Simulation summary

ordered Mg<sub>0.125</sub>Zn<sub>0.875</sub>Se (F-43m), arsenic atom occupying a magnesium lattice site (AsMg), ordered phase of the alloy; r²SCAN; distance from the As atom to its nearest neighbour, Zn (charge -1): 2.49 Å; displacement of the As atom from the lattice site (charge -1): 0.86 Å
ordered Mg<sub>0.25</sub>Zn<sub>0.75</sub>Se (P-43m), interstitial arsenic (As<sub>i</sub>), ordered phase of the alloy; HSE; distance from the As atom to its nearest neighbour, Zn (charge +1): 2.35 Å; distance from the As atom to its nearest neighbour, Zn (charge -1): 2.36 Å